DFT results

an isolated pair of neutral O and F atoms, lowest electronic state found, the interaction energy over the bare nuclei's repulsion by scalar-relativistic r2SCAN (remark: not checked against measurements) → screening function at an interatomic distance of 0.07 Å 0.635, screening function at an interatomic distance of 0.1 Å 0.540, screening function at an interatomic distance of 0.125 Å 0.473, screening function at an interatomic distance of 0.15 Å 0.417, screening function at an interatomic distance of 0.2 Å 0.331, screening function at an interatomic distance of 0.25 Å 0.272
amorphous In-Zn-O with In:Zn = 1:2, O atom (bonded to 1 In and 3 Zn; 2.76 Å from the defect) at an O vacancy holding one H (charge +1; as H on metal; the missing O was bonded to 1 In and 3 Zn; nearest metals Zn at 1.6 Å, Zn at 2.3 Å, In at 2.3 Å, Zn at 2.9 Å and Zn at 3.6 Å) by DFT (r2SCAN) (remark: such values missed their lab check; a learned potential made the glass; includes a lasting rearrangement of the glass) → ¹⁷O quadrupolar coupling constant C_Q 2.19 MHz, electric-field-gradient (EFG) asymmetry η 0.52
beta-gallium oxide, complex formed by an O self-interstitial and an O self-interstitial (O_i–O_i), charge -1, spin 1/2, about Ci symmetry, nucleus: Ga with 5 O at 1.84 to 1.98 Å, 1.97 Å from the atom with the most spin, mean of 2 alike by PBEsol on HSE06 geometries (remark: this charge is never the stable one; the isotropic part lacks core polarization) → Fermi contact term for ⁶⁹Ga -37.9 MHz, b(⁶⁹Ga) (axial hf term, A∥ = a + 2b) -0.55 MHz
gaseous SiBr2I, name: dibromoiodosilyl radical by binary-encounter-Bethe (BEB) theory on Hartree-Fock orbitals with an ωB97M-V threshold (remark: not checked against measurements) → electron-impact total ionization cross section (TICS) at 10 eV 0.238 Å², electron-impact total ionization cross section (TICS) at 12 eV 1.00 Å², electron-impact total ionization cross section (TICS) at 15 eV 3.65 Å², electron-impact total ionization cross section (TICS) at 20 eV 7.83 Å², electron-impact total ionization cross section (TICS) at 30 eV 12.6 Å², electron-impact total ionization cross section (TICS) at 50 eV 15.6 Å²
pristine RuAl (110) facet, C atom (bonded to 3 H and Si; one of 3 alike) of intact adsorbed SiMe3Cl, coverage 1.00 per nm² by r2SCAN ΔSCF on r2SCAN+rVV10 geometries (remark: not checked against measurements; at best metastable, as a reacted form is lower; the hole is probably overscreened in this small cell; a charge-transfer final state, so the main line may lie higher) → C 1s core-level shift (CLS) referenced to C with 3 H and one Si as neighbors in the free chlorotrimethylsilane molecule, with the adsorbate-free substrate's work function added 0.02 eV, final-state (screening) part of the C 1s shift (relative to C bonded to 3 H and Si in gaseous SiMe3Cl, after adding the adsorbate-free surface's work function) -1.11 eV
aqueous-phase [Sn(HO2)(OH)3(H2O)2], octahedral, singlet, ligand bound by 1 O, protonated at O; ligand, in any protonation state: peroxide by ωB97M-V/SMD//B3LYP-D4 with no outer waters → Sn–O(ligand) Wiberg bond index 0.51, WBI_min(Sn–OH) 0.61, largest Wiberg index between tin and any coordinated OH⁻ 0.62, lowest Sn–OH2 Wiberg bond index 0.26, Sn–H₂O Wiberg bond order (highest value) 0.28
Hf in place of Zr at the 180° domain wall on (010) in polar orthorhombic (Pca21) ZrO2, with the tetragonal pattern reversed and the polar layers in register, which is locally Pbca, charge 0, defect at (0, 0, 0) of the non-polar parent's cell, one defect per 54 Å² of wall, wall moving with oxygen crossing the cation plane by PBEsol on r2SCAN+rVV10 geometries (remark: not checked against measurements) → activation energy for the domain wall to step through the defect (easier direction) 0.691 eV, domain-wall step barrier through the defect, harder direction 0.698 eV, maximum cumulative energy rise as the domain wall passes the defect, easier direction 0.693 eV, largest overall uphill energy for the domain wall to get past the defect, harder of the two directions 0.698 eV, Eb of the pristine domain wall (same wall area) 0.650 eV
the aqueous oxidation of the Si-H bond of Si-H on the dimer of a nine-atom cage cut from Si(100) and capped with H (a cluster model of silicon) by HO2⁻, 3 further explicit waters, etchant at 1 mol/L, multistep oxidation by r2SCAN-D4/SMD//B3LYP-D4 (remark: this method missed its lab check) → G_rel of the reactant complex (RC) at 25 °C, with the infinitely separated reactants set to zero 16.9 kJ/mol, Gibbs free energy of the first transition state (Si-O bond formation) relative to the separated reactants at 25 °C 29.7 kJ/mol, ΔG(separated reactants → intermediate adduct) at 25 °C 13.4 kJ/mol, ΔG‡ of TS2 for H transfer with O–H formation, Si–H cleavage and O–O cleavage at 25 °C, measured from the separated reactants 36.2 kJ/mol, Gibbs energy ΔG of the post-reactive complex relative to the reactants at infinite separation (25 °C) -410.2 kJ/mol
isolated As⁰–Hf⁰ atom pair, lowest electronic state found, relative to the separate atoms by scalar-relativistic CCSD(T) (remark: not checked against measurements) → pair interaction energy at an interatomic distance of 0.6 Å 1492.2 eV, pair interaction energy at an interatomic distance of 0.7 Å 817.8 eV, pair interaction energy at an interatomic distance of 0.8 Å 476.7 eV, pair interaction energy at an interatomic distance of 0.9 Å 292.0 eV
SiF2Br⁺ + Br dissociation pathway of isolated SiF2Br2⁺ by ωB97M-V//ωB97X-D3(BJ) (remark: not checked against measurements) → D(0 K) 1.45 eV
gas-phase dissociative electron attachment e⁻ + HfCl(NMe2) → HfCl⁻ + NMe2 by B2GP-PLYP-D3(BJ)//ωB97X-D3(BJ) (remark: not checked against measurements; the spin-orbit correction may lower a closed shell slightly too much) → minimum energy thermochemically required for the reaction at 0 K 3.88 eV
neutral loss of NCO on electron ionization of gaseous Ga(NCO)3 (products: Ga(NCO)2⁺ + NCO + 2 e⁻) by PBE0-D3(BJ)//ωB97X-D3(BJ) (remark: not checked against measurements) → minimum energy thermochemically required for the reaction at 0 K 12.18 eV
gas-phase reaction [Ga(SH)3]2 → 2 Ga(SH)3 by a collision-limit estimate on ωB97M(2)//PBE0-D3(BJ) (remark: not checked against measurements) → upper limit of log10 k∞ (k∞ in s⁻¹) at 200 °C 8.5, upper limit of log10 k∞ (k∞ in s⁻¹) at 300 °C 10.3, upper limit of log10 k∞ (k∞ in s⁻¹) at 400 °C 11.6
gas-phase dissociative ionization e⁻ + GeMe3(NCO) → GeMe3⁺ + NCO + 2 e⁻ by B2GP-PLYP-D3(BJ)//ωB97X-D3(BJ) (remark: not checked against measurements) → minimum energy thermochemically required for the reaction at 0 K 10.94 eV
silicon (100)-(2×1) surface, dimer dangling bonds each saturated by one H, reaction Si-H* + SiH3(NiPr2) → Si-SiH3* + HNiPr2 (ligand exchange on a hydrogen-ended surface), 1.18 nm² cell by transition-state theory on ωB97M-V//r2SCAN+rVV10 (remark: not checked against measurements) → log10 of the rate constant in s⁻¹ from the adsorbed state at 100 °C -4.2, log10 of the rate constant in s⁻¹ from the adsorbed state at 200 °C -0.7, log10 of the rate constant in s⁻¹ from the adsorbed state at 300 °C 1.6, log10 of the rate constant in s⁻¹ from the adsorbed state at 400 °C 3.1
formation of cyclo[C(CH3)(Si)CHCHCHCH]* and Cl* from cyclo[C(CH3)(SiCl)CHCHCHCH]* on the Si termination of PtSi(011) (lattice constants b < a < c) by harmonic transition-state theory on RPBE//rev-vdW-DF2 → log10(k_rev/s⁻¹) at 300 °C, per site at unit coverages 5.1